When trigonal TiTaAlC in P-3m1 (+3% biaxial strain in the (0001) plane) is calculated with PET-OMat-S (machine-learned potential), the strain energy per atom is 24.59 meV/atom and the mean in-plane normal stress in the tension-positive convention is 8.766 GPa. When orthorhombic Ba2SrTi3O9 in Cmmm (+2.4% uniaxial strain along [100]) is calculated with SevenNet-l3i5 (machine-learned potential), the strain energy per atom is 5.628 meV/atom and the σ (uniaxial, tension positive) is 5.815 GPa. When B2 NiAl in Pm-3m (+0.75% biaxial strain in the (001) plane) is calculated with EAM (force field), the strain energy per atom is 0.489 meV/atom and the mean in-plane normal stress in the tension-positive convention is 0.936 GPa. We ran r2SCAN on orthorhombic Y3Sc4GaN8 in Pmmm (+2% uniaxial strain along [100]) and found that its strain energy per atom is 4.792 meV/atom and its σ (uniaxial, tension positive) is 6.113 GPa. When natroxalate (NaCO2) (+1% uniaxial strain along [010]) is calculated with WC, the strain energy per atom is 0.295 meV/atom and the σ (uniaxial, tension positive) is 0.785 GPa. We ran PBE on orthorhombic ordered Sn0.5Ge0.125Si0.375 in Pmm2 (-1.2% biaxial strain in the (010) plane) and found that its strain energy per atom is 3.053 meV/atom and its mean in-plane normal stress in the tension-positive convention is -1.338 GPa. We ran PBEsol on monoclinic hafnium oxide in P2_1/c (-2.25% biaxial strain in the (001) plane) and found that its strain energy per atom is 16.51 meV/atom and its mean in-plane normal stress in the tension-positive convention is -10.30 GPa. We ran PBEsol+D3(BJ) on Ga3AlSb4 in Cm (+2.4% biaxial strain in the (001) plane, other dimensions held) and found that its strain energy per atom is 12.76 meV/atom and its mean in-plane normal stress in the tension-positive convention is 2.841 GPa. We ran PET-OMat-S (machine-learned potential) on tetragonal Ce2BiO2 in I4/mmm (-1.5% biaxial strain in the (100) plane) and found that its strain energy per atom is 3.410 meV/atom and its mean in-plane normal stress in the tension-positive convention is -1.772 GPa. When trigonal Ti3Ta3Ru4Cu2 in P-3m1 (-1.2% biaxial strain in the (0001) plane) is calculated with r2SCAN, the strain energy per atom is 4.761 meV/atom and the mean in-plane normal stress in the tension-positive convention is -4.408 GPa. We ran MACE-MPA-0 (machine-learned potential) on Cu3Ag3Sn2 in P4mm (-4.5% biaxial strain in the (001) plane, other dimensions held) and found that its strain energy per atom is 45.49 meV/atom and its mean in-plane normal stress in the tension-positive convention is -10.86 GPa. When trigonal In5GaP6 in P3m1 (+1.5% uniaxial strain along [0001], other dimensions held) is calculated with PET-OMat-S+D3(BJ) (machine-learned potential), the strain energy per atom is 2.270 meV/atom and the σ (uniaxial, tension positive) is 1.931 GPa. When rock salt indium nitride (+0.75% uniaxial strain along [001]) is calculated with GFN1-xTB (tight binding), the strain energy per atom is 0.762 meV/atom and the σ (uniaxial, tension positive) is 2.062 GPa. When orthorhombic indium oxide (In2O3) in Pbca (-1.5% biaxial strain in the (001) plane) is calculated with PET-MAD-S 1.6 (machine-learned potential), the strain energy per atom is 4.593 meV/atom and the mean in-plane normal stress in the tension-positive convention is -3.947 GPa. We ran BKS (force field) on beta-cristobalite silica in I-42d (+1% biaxial strain in the (001) plane, other dimensions held) (remark: doubtful) and found that its strain energy per atom is 3.728 meV/atom and its mean in-plane normal stress in the tension-positive convention is 3.478 GPa. We ran PET-OMat-S (machine-learned potential) on Ni3Pb2S2 in R-3m (-2% biaxial strain in the (0001) plane) and found that its strain energy per atom is 4.954 meV/atom and its mean in-plane normal stress in the tension-positive convention is -2.253 GPa.